Simulation summary

[PBE+D3(BJ)] Bi4AsTe4Cl (C2/m): average spacing between adjacent layers = 9.781 Å
[GGA-PBEsol] Ag2GaSn (P-6m2), (11-20) face, 6.5 Å thick film: work function Φ = 4.3 eV
[BLYP] monoclinic Nb6C5: electronic DOS in a window of about ±0.4 eV centered on the Fermi energy = 0.346 states/eV per atom
[r²SCAN] Ga4P2AsSb (R3m), (11-20) face, 8.1 Å thick film: surface energy σ = 0.6 J m⁻²
[GGA-PBEsol] rock-salt hafnium carbide (Fm-3m), Ge replacing C, 1/16 substitution: electronic DOS in a window of about ±0.4 eV centered on the Fermi energy = 0.154 states/eV per atom
[GGA-PBE] CuAl2-type AgIn2, (101) face, 11.1 Å thick film: surface energy σ = 0.4 J m⁻²
[r²SCAN] YSc2Al3N6 (Cm): crystallographic density Dx = 4.322 g/cm3, average nearest-neighbor distance = 2.006 Å, cell length a = 16.34 Å, unit cell dimension b = 3.128 Å, lattice parameter c = 5.361 Å, ∠(a, c) of the conventional cell = 105.4 deg
[GGA-PBE] Al5GaAs6 (P31m), (10-10) face, 6.1 Å thick film: average nearest-neighbor distance = 2.453 Å, separation of the film's two opposite outermost atomic planes = 4.494 Å, minimum nearest-neighbour distance = 2.425 Å
[GGA-PBEsol] CaPtGa (Pnma), (010) face, 6.6 Å thick film: work function Φ = 3.4 eV
[HSE] ordered GeTe0.5Se0.5, two-dimensional (2D) nanosheet: electron affinity χ = 3.2 eV
[PW91] magnesium telluride, (110)-oriented film, around 12 Å in thickness: electron affinity χ = 4.2 eV
[GGA-PBE] Ca6AsNSb2 (Fm-3m): mh* (harmonic average over directions) = 0.163 m_e